Calculated properties

We ran HSE06 on Y2PdZn [P4/mmm] and found that its K0 is 75 GPa. We ran SevenNet-0 (machine-learned potential) on monoclinic AuSn₄P₂ (gold tin phosphide) [C2/m] and found that its K0 is 53 GPa. We ran PBEsol on CsRb3Gd4Te8 [R-3m] and found that its K0 is 29 GPa. We ran SevenNet-0 (machine-learned potential) on orthorhombic Pb₂SiS₄ [Ama2] and found that its K0 is 22 GPa. We ran PET-OMAD-S (machine-learned potential) on tetragonal Al₂S₃ (aluminum sulfide) [I4₁md] and found that its K0 is 31 GPa. When MnGa2S2Se2 [P1] is calculated with LC-ωPBE, the K0 is 45 GPa. When hexagonal Zr₂AlO (zirconium aluminum oxide) [P6₃/mmc] (on the lattice of Ti2AlO) is calculated with HSE06, the K0 is 344 GPa. When rock-salt InSb (at 1 GPa) is calculated with vdW-DF-C09, the K0 is 61 GPa. When InSb (zincblende, F-43m) at ambient pressure is measured, the bulk modulus is 47.4 GPa. When LiZn2AlO4 [I-42m] is calculated with MACE-MPA-0 (machine-learned potential), the K0 is 114 GPa. We ran r2SCAN on cubic MgTaCo₂ intermetallic [Fm-3m] and found that its K0 is 173 GPa. We ran PET-MAD-S 1.6 (machine-learned potential) on CuGa2SbS2 [I-4m2] and found that its K0 is 65 GPa. When cubic Co₃AgAl₄ intermetallic [Im-3m] is calculated with MACE-MPA-0 (machine-learned potential), the K0 is 163 GPa. When tetragonal PrRhNiPbSb [P4/nmm] is calculated with PET-OMat-S (machine-learned potential), the K0 is 96 GPa. We ran PET-OMAD-S (machine-learned potential) on monoclinic Na₂ZnSnSSe₃ [Cm] and found that its K0 is 33 GPa. We ran PET-MAD-S 1.6 (machine-learned potential) on Sc2Cu2Ga [P4/mbm] and found that its K0 is 83 GPa. We ran PBEsol on orthorhombic RuP₄ (ruthenium phosphide) [C222₁] and found that its K0 is 164 GPa.